Calculated properties

With r²SCAN ΔSCF on r²SCAN+rVV10 geometries, we obtain for a C atom (bonded to 2 H, C and S) of intact adsorbed EtSH on amorphous HfO2 with a surface OH density of 6.7 nm⁻² (coverage 0.84 per nm²) (remark: its lab check passed, but had no case like this; one small patch, and a learned potential made the glass) a C 1s BE (vs. E_vac of the adsorbate-free surface, one-point calibration to experiment) of 290.41 eV.
With LAK on r²SCAN geometries, we obtain for an O atom (bonded to 2 In, 1 Ga and 1 Zn; 2.56 Å from the defect) at interstitial H (charge -1; as H on metal; nearest metals Ga at 1.7 Å, Zn at 1.8 Å, Ga at 2.5 Å, In at 2.9 Å and In at 3.2 Å) in amorphous phase of InGaZnO4 (3 K/ps quench) (remark: such values missed their lab check; a learned potential made the glass; usually not the lowest form at this charge) a ¹⁷O quadrupolar coupling constant C_Q of -0.96 MHz.
With DFT-HSE06, we obtain for N on C's site next to a vacancy of Si in 4H-SiC (P63mc) (4H polytype, charge 0, spin 3/2, on the hexagonal site of C and the quasi-cubic site of Si, about Cs symmetry, nucleus: C with 4 Si at 1.88 to 1.91 Å, 2.92 Å from the atom with the most spin, mean of 2 alike) (remark: a state with opposed spins is lower; not HSE06's ground state) a ¹³C isotropic hyperfine parameter a_iso of 7.05 MHz, a b(¹³C) (where A∥ = a + 2b) of 1.60 MHz, a net spin within the atom's Voronoi cell of 0.043 electrons, a s-orbital spin population in the atom's PAW sphere of 0.004 electrons and a p-orbital spin population in the atom's PAW sphere of 0.024 electrons.
Calculations on an interstitial chromium atom complexed with substitutional boron in Si (in its lowest form at each charge) with DFT-HSE06 yield an E(1+/0) - E_VBM of 0.09 eV, a d(E_T − E_V)/dp, +1/0 level of -2 meV/GPa and a pressure derivative of the (+1/0) level depth below the conduction-band minimum of -16 meV/GPa.
With PBEsol + Landauer transport, we obtain for the Σ37 (610)[001] symmetric tilt grain boundary in rock-salt TiN (remark: the same calculation in r2SCAN missed its lab check on pure metals' clean boundaries) a specific resistance (resistance × area) of 1.60 fΩ m², a mean electron reflectance of 64.7 % and a G/A (Landauer) of 0.4041 ×10¹⁵ S/m².
Calculations on N trapped at a vacancy in Hf (P63/mmc) (vacancies in equilibrium, under 1 bar each of NH3 and H2, if no compound forms) with PBEsol on rescaled r²SCAN geometries (remark: not checked against measurements; a site further from the vacancy may bind it more; beyond the dilute limit, so only a formal value) yield a common logarithm of the equilibrium N-to-host atom ratio in solid solution at 100 °C of 6.6, a common logarithm of the equilibrium N-to-host atom ratio in solid solution at 400 °C of 4.6 and a common logarithm of the equilibrium N-to-host atom ratio in solid solution at 800 °C of 3.9.
Calculations on the cyclo[CH(CH3)CH2CH2CH2CH2] surface species on ruthenium (0001) with detailed balance with unit sticking on optB88-vdW//rev-vdW-DF2 (remark: the same calculation in rev-vdW-DF2 missed its lab check on binding energies) yield a log10 k_des (s⁻¹) at 200 °C of 7.6, a log10 k_des (s⁻¹) at 300 °C of 9.2 and a log10 k_des (s⁻¹) at 400 °C of 10.3.
With r²SCAN on PBEsol geometries, we obtain for randomly distributed N_C substitutional defects in TiC (Fm-3m, No. 225) (12.0 per 100 lattice sites, or 24% of the C sites) a density of states at the Fermi level of 0.20 states/(eV atom).
Calculations on Si-Si bond breaking by H2O with the aid of F⁻(aq) for silicon modeled as a Si(SiH3)(OH)2-SiH3 cluster (3 further explicit waters, etchant at 1 mol/L, associative path) with ωB97M-V/SMD//B3LYP-D4 (remark: this method missed its lab check; the change with temperature is unreliable) yield a Δ‡G at 80 °C (greatest increase from the reactants or any preceding local minimum) of 81.9 kJ/mol and a lg(k/s⁻¹) per bond from Eyring theory at 80 °C and c(etchant) = 1 mol/L of 0.8.
With r²SCAN-D4/SMD//B3LYP-D4 with no outer waters, we obtain for the aqueous conversion of [Fe(C2H2N3)(H2O)5]⁺ (octahedral, quintet, ligand bound by 1 ring N) to [Fe(C2H3N3)(OH)(H2O)4]⁺ (octahedral, quintet, ligand bound by 1 ring N, protonated at ring N) (balanced by liquid water; ligand, in any protonation state: 1,2,4-triazole) (remark: not checked against measurements) a ΔG° at 25 °C of 5.0 kJ/mol.
Calculations on the aqueous cleavage of the Si-H bond of SiH(SiH3)2-H (a cluster model of silicon) by F⁻ with NH4⁺ (3 further explicit waters, etchant at 1 mol/L, its parts already together, associative path) with ωB97M-V/SMD//B3LYP-D4 (remark: this method missed its lab check) yield a relative Gibbs energy of the pre-reactive complex (25 °C, separated reactants as zero) of 27.4 kJ/mol, an activation free energy from the separated reactants to the first transition state (Si–F bond formation) at 25 °C of 68.0 kJ/mol, a free energy of the adduct intermediate relative to the isolated reactants at 25 °C of 59.9 kJ/mol, a ΔG_TS2 (Si-H breaking + H transfer, T = 25 °C, relative to the free reactants) of 100.5 kJ/mol and a free energy of the product complex with respect to the isolated reactants at 25 °C of -6.7 kJ/mol.
With ωB97M-V//ωB97X-D3(BJ), we obtain for the dissociation of SbHF2⁻ into SbF2 and H⁻ in the gas phase (remark: not checked against measurements) a 0 K dissociation energy of 3.02 eV.